DFT results

PBEsol on rescaled r2SCAN geometries predicts that an isolated [110] wire in vacuum, 0.47 nm in diameter, of titanium monoaluminide (TiAl) in P4/mmm, tetragonal (indices of the four-atom cell, 3 atoms per repeat, as Al2Ti) (remark: this method missed its lab check on elements' work functions; the relaxation wasn't fully converged) has a Φ of 3.85 eV.
r2SCAN+rVV10 gives an Al(110) substrate with a pseudomorphic Ta coating (2 monolayers) an electron work function of 4.02 eV, a d$_{min}$(first layer–Al_sub) of 2.82 angstrom, an unsigned Hirshfeld spin moment per atom in the outermost layer of 0.57 μB and a top-layer d-band center, ε$_d$ − E$_F$ of 0.87 eV.
rev-vdW-DF2 gives atomic F adsorbed on Si-terminated IrSi(011) (axes b < a < c) (1.57 nm² cell) (remark: the surface itself rearranges) a Φ at 5.7 adsorbates per nm² of 6.74 eV, a mean Bader partial charge summed over each adsorbate, at 5.7 adsorbates per square nanometer of -0.84 e, a Φ at 6.4 adsorbates per nm² of 6.84 eV and a mean Bader partial charge summed over each adsorbate, at 6.4 adsorbates per square nanometer of -0.84 e.
r2SCAN+rVV10 gives pseudomorphic Hf on Nb(100) (3 monolayers) an electron work function of 4.12 eV, a d$_{min}$(first layer–Nb_sub) of 2.95 angstrom, an unsigned Hirshfeld spin moment per atom in the outermost layer of 0.45 μB and a top-layer d-band center, ε$_d$ − E$_F$ of 1.72 eV.
r2SCAN+rVV10 gives single Cu atom on freestanding graphene with a V3 defect (where it lands, in a periodic sheet of 69 atoms) a work function on the adatom side of the sheet of 4.47 eV.
rev-vdW-DF2 gives F adlayer on the Si-terminated C54 TiSi$_2$(111) surface (1.36 nm² cell) (remark: the surface itself rearranges; at best metastable in rev-vdW-DF2; may be far too high, as forms that rebuild the surface were set aside) a Φ at 19.8 adsorbates per nm² of 6.40 eV and a mean Bader partial charge summed over each adsorbate, at 19.8 adsorbates per square nanometer of -0.84 e.
rev-vdW-DF2 gives NH(ads) on HfN(100), mixed Hf–N termination (1.03 nm² cell) (remark: at best metastable in rev-vdW-DF2; the program warned about an electronic state; may be far too high, as forms that rebuild the surface were set aside) a Φ at 5.8 adsorbates per nm² of 4.37 eV and a mean Bader partial charge summed over each adsorbate, at 5.8 adsorbates per square nanometer of -1.05 e.
PBEsol on rescaled r2SCAN geometries predicts that an isolated [110] wire in vacuum, 0.63 nm in diameter, of elemental rhodium (Rh) in Fm$\bar{3}$m, cubic (6 atoms per repeat) (remark: this method missed its lab check on elements' work functions) has a Φ of 4.83 eV.
rev-vdW-DF2 gives an adlayer of atomic I on Al-terminated Ni2Al3(10-11) (1.21 nm² cell) a Φ at 3.3 adsorbates per nm² of 4.57 eV, a mean Bader partial charge summed over each adsorbate, at 3.3 adsorbates per square nanometer of -0.71 e, a Φ at 4.1 adsorbates per nm² of 4.66 eV, a mean Bader partial charge summed over each adsorbate, at 4.1 adsorbates per square nanometer of -0.69 e, a Φ at 5.0 adsorbates per nm² of 4.70 eV and a mean Bader partial charge summed over each adsorbate, at 5.0 adsorbates per square nanometer of -0.68 e.
rev-vdW-DF2 gives an adlayer of CH on Ir(111) (1.03 nm² cell) a Φ at 13.6 adsorbates per nm² of 3.21 eV, a mean Bader partial charge summed over each adsorbate, at 13.6 adsorbates per square nanometer of -0.31 e, a Φ at 15.5 adsorbates per nm² of 2.98 eV and a mean Bader partial charge summed over each adsorbate, at 15.5 adsorbates per square nanometer of -0.31 e.
r2SCAN+rVV10 gives an inhibitor layer of aniline (bound by aniline → C6H6N* + ½ H2) on bare Cu(100) (1.01 nm² cell, 1.0 molecules per nm²) a workfunction of 3.72 eV.
RPBE//r2SCAN+rVV10 gives initially bare CoSi2(111), ending in a Si-Co-Si trilayer, after adsorbing 12.8 F per nm² (1.10 nm² cell) (remark: a rebuilt layer, which a real surface needn't reach) an electron work function of 6.51 eV and a Δφ vs. the unmodified surface of 1.46 eV.